- Mo substituting for Ti at the TiSi(010)/Si(110) interface, 1.59×10¹⁴ per cm²: DFT-r2SCAN (remark: an idealized interface; this method failed its lab check) Schottky barrier height for electrons, φ<sub>Bn</sub> 0.28 eV, hole Schottky barrier height 0.50 eV
- GaN covered by a-Ta<sub>0.7</sub>Hf<sub>0.3</sub>O<sub>2.35</sub>: r2SCAN with hybrid band edges (remark: a learned potential made the glass; this method failed a lab check: barrier for electrons) ΔE<sub>c</sub> (Ta<sub>0.7</sub>Hf<sub>0.3</sub>O<sub>2.35</sub> relative to GaN) 1.418 eV
- InSe monolayer/Td-WTe<sub>2</sub>: r2SCAN+rVV10 with HSE06 band edges (remark: this method failed a lab check: a barrier's change between two contacts, against spectra) n-type barrier height 0.579 eV, p-type barrier height 1.833 eV
- monoclinic ZrTe<sub>3</sub> (001) on an orthorhombic PbZrO<sub>3</sub> (001) substrate: r2SCAN+rVV10 with HSE06 band edges (remark: this method failed a lab check: a barrier's change between two metals on one substrate) n-type barrier height 2.72 eV, p-type barrier height 0.81 eV
- NiB/diamond (110) interface: r2SCAN with HSE06 band edges (remark: this method failed its lab check) n-type barrier height 4.44 eV, p-type barrier height 0.85 eV
- Se in place of As at the interface of Au(001) on GaAs(001), 1.56×10¹⁴ per cm²: DFT-HSE06 (remark: a lone dopant may differ; an idealized interface; the same calculation in r2SCAN failed its lab check on Si and Ge) Schottky barrier height for electrons, φ<sub>Bn</sub> 0.49 eV, hole Schottky barrier height 0.86 eV
- Nb<sub>5</sub>Si<sub>3</sub>/c-BN (110) interface: r2SCAN with HSE06 band edges (remark: this method failed its lab check) n-type barrier height 2.94 eV, p-type barrier height 2.84 eV
- TiSi<sub>2</sub>/Si (100) interface, with Sc segregated at the interface: r2SCAN with HSE06 band edges (remark: this method failed its lab check) n-type barrier height 0.37 eV, p-type barrier height 0.75 eV
- Ni (001)/CaO (001) stack: r2SCAN+rVV10 with HSE06 band edges n-type barrier height 2.56 eV
- K (110)/tetragonal zirconia-structured ZrO<sub>2</sub> (101) stack: r2SCAN+rVV10 with HSE06 band edges n-type barrier height 0.36 eV
- Ni<sub>3</sub>Sb/CdS (0001) interface: r2SCAN with HSE06 band edges (remark: this method failed its lab check) n-type barrier height 0.35 eV, p-type barrier height 1.81 eV
- CoSi/InAlP<sub>2</sub> (110) interface: r2SCAN with HSE06 band edges (remark: this method failed a lab check: a barrier's change between two contacts on one III–V crystal; this method failed a lab check: a barrier's change between two nitrides or other such compounds on Si or Ge) n-type barrier height 1.10 eV, p-type barrier height 1.13 eV